AgMg(SO<sub>4</sub>)<sub>2</sub> [C2/m]
functional: DFT-r2SCAN
formation energy per atom: -1.57 eV atom⁻¹

Sn<sub>3</sub>TeSe<sub>6</sub> [P2<sub>1</sub>/m]
functional: r²SCAN+rVV10
formation energy per atom: -0.28 eV atom⁻¹

SrSc(PO<sub>4</sub>)<sub>2</sub> [C2/m]
functional: DFT-r2SCAN
formation energy per atom: -2.85 eV atom⁻¹

Sc<sub>3</sub>InO [Pm-3m]
functional: DFT-r2SCAN
formation energy per atom: -1.61 eV atom⁻¹

YMo3B7 [Pnma]
functional: DFT-r2SCAN
formation energy per atom: -0.59 eV atom⁻¹

Y<sub>2</sub>MoO<sub>6</sub> [P4<sub>2</sub>/mnm]
functional: DFT-r2SCAN
formation energy per atom: -3.08 eV atom⁻¹

Ba2NiRhIn6 [R-3m]
functional: DFT-r2SCAN
formation energy per atom: -0.47 eV atom⁻¹

C<sub>32</sub>H<sub>20</sub>Br<sub>4</sub>N<sub>6</sub>NiS<sub>4</sub> [P-1]
functional: r²SCAN+rVV10
formation energy per atom: 0.09 eV atom⁻¹

Sr2FeHfO6 [Fm-3m]
functional: r²SCAN+U
formation energy per atom: -2.93 eV atom⁻¹

GeRuS [Pmn2<sub>1</sub>]
functional: DFT-r2SCAN
formation energy per atom: -0.48 eV atom⁻¹

Y<sub>5</sub>As<sub>4</sub>Te [C2/m]
functional: r²SCAN+rVV10
formation energy per atom: -1.82 eV atom⁻¹

Ba<sub>3</sub>Ag<sub>2</sub>In [Cmmm]
functional: DFT-r2SCAN
formation energy per atom: -0.33 eV atom⁻¹

Sc<sub>5</sub>Mg<sub>2</sub>Ni<sub>2</sub>Cu [P4/mbm]
functional: DFT-r2SCAN
formation energy per atom: -0.26 eV atom⁻¹

C<sub>7</sub>H<sub>5</sub>ClN<sub>4</sub>O [P2<sub>1</sub>/c]
functional: r²SCAN+rVV10
formation energy per atom: 0.08 eV atom⁻¹

ordered Sc<sub>3</sub>In<sub>0.5</sub>Al<sub>0.5</sub> [P4/mmm]
functional: DFT-r2SCAN
formation energy per atom: -0.31 eV atom⁻¹

CoTa<sub>8</sub>Se<sub>8</sub> [Pnma]
functional: DFT-r2SCAN
formation energy per atom: -0.74 eV atom⁻¹

Mn<sub>4</sub>In<sub>4</sub>Se<sub>5</sub>S<sub>5</sub> [Cm]
functional: r²SCAN+rVV10
formation energy per atom: -0.83 eV atom⁻¹

CaNiCu<sub>11</sub> [C2/m]
functional: DFT-r2SCAN
formation energy per atom: -0.03 eV atom⁻¹

ScTi<sub>2</sub> [Pmmn]
functional: DFT-r2SCAN
formation energy per atom: 0.08 eV atom⁻¹

RbAs2Se4 [P-1]
functional: r²SCAN+rVV10
formation energy per atom: -0.47 eV atom⁻¹

LaRh [Pnma]
functional: DFT-r2SCAN
formation energy per atom: -0.75 eV atom⁻¹
experiment: LaRh (Cmcm): formation enthalpy -113 kJ/mol (298 K, high temperature calorimetry)

LaCeI4 [P2/m]
functional: r²SCAN+rVV10
formation energy per atom: -1.54 eV atom⁻¹

NaLiHgSe2 [C2/m]
functional: r²SCAN+rVV10
formation energy per atom: -0.89 eV atom⁻¹

Au<sub>8</sub>Zn<sub>2</sub>Al [C2/m]
functional: DFT-r2SCAN
formation energy per atom: -0.18 eV atom⁻¹

Y<sub>2</sub>Rh<sub>3</sub>Au [R-3m]
functional: DFT-r2SCAN
formation energy per atom: -0.73 eV atom⁻¹

Nb4InC2P [P-6m2]
functional: DFT-r2SCAN
formation energy per atom: -0.71 eV atom⁻¹

Sr3LaMn2Ti2O12 [R-3m]
functional: r²SCAN+U
formation energy per atom: -3.12 eV atom⁻¹

Sr<sub>2</sub>Pd<sub>5</sub>Cu<sub>5</sub> [Pmmm]
functional: DFT-r2SCAN
formation energy per atom: -0.34 eV atom⁻¹

Pb4Po3I2 [C2/m]
functional: r²SCAN+rVV10
formation energy per atom: -0.45 eV atom⁻¹

Fr2NaEuI6 [Fm-3m]
functional: r²SCAN+rVV10
formation energy per atom: -1.56 eV atom⁻¹

BaSnP<sub>2</sub> [C2/c]
functional: r²SCAN+rVV10
formation energy per atom: -0.75 eV atom⁻¹

Na2CaPuF8 [I-4m2]
functional: DFT-r2SCAN
formation energy per atom: -3.73 eV atom⁻¹